Calculated properties

gas-phase reaction GeFI3⁻ → GeFI2⁻ + I; ωB97M-V//ωB97X-D3(BJ) (remark: not checked against measurements); energy of dissociation at 0 K 1.02 eV
gas-phase dissociation SiMe3(acac)⁻ → SiMe3⁻ + acac, acac: acetylacetonato; ωB97M-V//ωB97X-D3(BJ) (remark: not checked against measurements); energy of dissociation at 0 K 3.63 eV